Computed values

amorphous HfO2 with 6.7 OH/nm², Hf(NO3)4 adsorbed on a full inhibitor layer of butanethiol (bound by BuSH + OH* → C4H9S* + H2O; 3.3 per nm²), 1.19 nm² cell by HSE06-D3(BJ)//r2SCAN+rVV10 (remark: not checked against measurements; includes a rearrangement of the surface; one patch of a glass that a learned potential made) => energy change on adsorption of the intact molecule (negative if bound) -1.16 eV
amorphous SiO2 with 4.1 OH/nm², trihydrido(trimethylamine)aluminium adsorbed on a full inhibitor layer of (dimethylamino)trimethylsilane (bound by SiMe3(NMe2) + H* → SiC3H9* + C2H7N; 2.8 per nm²), 1.45 nm² cell by ωB97M-V//r2SCAN+rVV10 (remark: not checked against measurements; one patch of a glass that a learned potential made; the slab has a lower form) => energy change on adsorption of the intact molecule (negative if bound) -0.51 eV
pristine TiN(100), bis(ethylcyclopentadienyl)ruthenium adsorbed on a full inhibitor layer of octylphosphonic acid (bound by OctPO3H2 → PC8H18O3* + ½ H2; 5.0 per nm²), less one molecule per cell,, 1.78 nm² cell by r2SCAN+rVV10 (remark: not checked against measurements; its electronic state is in doubt) => energy change on adsorption of the intact molecule (negative if bound) -0.59 eV
ruthenium (0001) surface with an ordered (2×2) oxygen adlayer in hcp hollows at 1/4 monolayer coverage, MoO2Cl2 adsorbed on a full inhibitor layer of (dimethylamino)trimethylsilane (bound by SiMe3(NMe2) → SiC3H9* + C2H6N*; 1.1 per nm²), less one molecule per cell,, 1.76 nm² cell by rev-vdW-DF2//r2SCAN+rVV10 (remark: not checked against measurements) => energy change on adsorption of the intact molecule (negative if bound) -2.03 eV
pristine W(110), HfI4 adsorbed on a full inhibitor layer of butanethiol (bound by BuSH → C4H9S* + ½ H2; 6.1 per nm²), 1.48 nm² cell by rev-vdW-DF2//r2SCAN+rVV10 (remark: not checked against measurements) => energy change on adsorption of the intact molecule (negative if bound) -0.40 eV
pristine Cu(110), MoO2Cl2 adsorbed, 1.08 nm² cell by r2SCAN+rVV10 (remark: a structure isn't fully relaxed) => energy change on adsorption of the intact molecule (negative if bound) -2.91 eV